Computed values

La4MnSi3O13 (P6_3, hexagonal)
functional: r²SCAN+U shifted to the HSE06 gap
onset of direct absorption at 1 per μm: 6.02 eV
calculated onset above band gap: 0.47 eV
onset of direct absorption at 10 per μm: 6.81 eV
direct absorption at 589 nm: 0.00 per μm
efficiency of an ideal solar cell 0.5 μm thick by direct absorption: 0.0 %

strontium cobalt tungstate (C2/m, monoclinic)
functional: r²SCAN+U shifted to the HSE06 gap
onset of direct absorption at 1 per μm: 3.64 eV
calculated onset above band gap: 0.45 eV
onset of direct absorption at 10 per μm: 4.04 eV
direct absorption at 589 nm: 0.00 per μm
efficiency of an ideal solar cell 0.5 μm thick by direct absorption: 0.9 %

MgBeS2 (Cm, monoclinic)
functional: r²SCAN shifted to the HSE06 gap
onset of direct absorption at 1 per μm: 5.01 eV
calculated onset above band gap: 0.71 eV
onset of direct absorption at 10 per μm: 5.78 eV
direct absorption at 589 nm: 0.00 per μm
efficiency of an ideal solar cell 0.5 μm thick by direct absorption: 0.0 %

BaLa2PdO5 (P4/mbm, tetragonal)
functional: r²SCAN shifted to the HSE06 gap
onset of direct absorption at 1 per μm: 4.30 eV
calculated onset above band gap: 0.03 eV
onset of direct absorption at 10 per μm: 4.46 eV
direct absorption at 589 nm: 0.00 per μm
efficiency of an ideal solar cell 0.5 μm thick by direct absorption: 0.0 %

CsRb2TlCl6 (R-3, rhombohedral)
functional: r²SCAN+rVV10 shifted to the HSE06 gap
onset of direct absorption at 1 per μm: 4.09 eV
calculated onset above band gap: 0.15 eV
onset of direct absorption at 10 per μm: 4.19 eV
direct absorption at 589 nm: 0.00 per μm
efficiency of an ideal solar cell 0.5 μm thick by direct absorption: 0.0 %

CaYAgS3 (Cmcm, orthorhombic)
functional: r²SCAN shifted to the HSE06 gap
onset of direct absorption at 1 per μm: 2.94 eV
calculated onset above band gap: 0.37 eV
onset of direct absorption at 10 per μm: 3.80 eV
direct absorption at 589 nm: 0.00 per μm
efficiency of an ideal solar cell 0.5 μm thick by direct absorption: 4.7 %

CaPu(BO3)2 (R-3, rhombohedral)
functional: r²SCAN shifted to the HSE06 gap
onset of direct absorption at 1 per μm: 3.27 eV
calculated onset above band gap: 0.00 eV
onset of direct absorption at 10 per μm: 4.68 eV
direct absorption at 589 nm: 0.00 per μm
efficiency of an ideal solar cell 0.5 μm thick by direct absorption: 1.6 %

Na4CeDy3S8 (R-3m, rhombohedral)
functional: r²SCAN shifted to the HSE06 gap
remark: 4f levels left out
onset of direct absorption at 1 per μm: 3.07 eV
calculated onset above band gap: 0.30 eV
onset of direct absorption at 10 per μm: 5.50 eV
direct absorption at 589 nm: 0.00 per μm
efficiency of an ideal solar cell 0.5 μm thick by direct absorption: 3.3 %

RbSrUCl6 (P-31c, trigonal)
functional: r²SCAN+U shifted to the HSE06 gap
onset of direct absorption at 1 per μm: 3.31 eV
calculated onset above band gap: 0.01 eV
onset of direct absorption at 10 per μm: 3.63 eV
direct absorption at 589 nm: 0.00 per μm
efficiency of an ideal solar cell 0.5 μm thick by direct absorption: 1.7 %

K2NiTeO6 (R3)
functional: r²SCAN+U shifted to the HSE06 gap
onset of direct absorption at 1 per μm: 3.15 eV
calculated onset above band gap: 0.05 eV
onset of direct absorption at 10 per μm: 3.31 eV
direct absorption at 589 nm: 0.00 per μm
efficiency of an ideal solar cell 0.5 μm thick by direct absorption: 3.0 %

C10H20I8S4 (P-1, triclinic)
functional: r²SCAN+rVV10 shifted to the HSE06 gap
onset of direct absorption at 1 per μm: 2.87 eV
calculated onset above band gap: 0.09 eV
onset of direct absorption at 10 per μm: 3.21 eV
direct absorption at 589 nm: 0.00 per μm
efficiency of an ideal solar cell 0.5 μm thick by direct absorption: 5.8 %

Ruddlesden-Popper strontium orthostannate (I4/mmm, tetragonal)
functional: r²SCAN shifted to the HSE06 gap
onset of direct absorption at 1 per μm: 4.93 eV
calculated onset above band gap: 0.42 eV
onset of direct absorption at 10 per μm: 5.79 eV
direct absorption at 589 nm: 0.00 per μm
efficiency of an ideal solar cell 0.5 μm thick by direct absorption: 0.0 %

KRhO2 (R-3m, rhombohedral)
functional: r²SCAN shifted to the HSE06 gap
onset of direct absorption at 1 per μm: 3.56 eV
calculated onset above band gap: 0.29 eV
onset of direct absorption at 10 per μm: 3.75 eV
direct absorption at 589 nm: 0.00 per μm
efficiency of an ideal solar cell 0.5 μm thick by direct absorption: 0.9 %

RbBiBr4 (C2/c, monoclinic)
functional: r²SCAN+rVV10 shifted to the HSE06 gap
onset of direct absorption at 1 per μm: 4.10 eV
calculated onset above band gap: 0.03 eV
onset of direct absorption at 10 per μm: 4.22 eV
direct absorption at 589 nm: 0.00 per μm
efficiency of an ideal solar cell 0.5 μm thick by direct absorption: 0.0 %

Ca3MnI8 (R-3m, rhombohedral)
functional: r²SCAN+U+rVV10 shifted to the HSE06 gap
onset of direct absorption at 1 per μm: 4.27 eV
calculated onset above band gap: 0.36 eV
onset of direct absorption at 10 per μm: 4.98 eV
direct absorption at 589 nm: 0.00 per μm
efficiency of an ideal solar cell 0.5 μm thick by direct absorption: 0.0 %

ilmenite-type calcium tin oxide
functional: r²SCAN shifted to the HSE06 gap
onset of direct absorption at 1 per μm: 5.07 eV
calculated onset above band gap: 0.27 eV
onset of direct absorption at 10 per μm: 5.53 eV
direct absorption at 589 nm: 0.00 per μm
efficiency of an ideal solar cell 0.5 μm thick by direct absorption: 0.0 %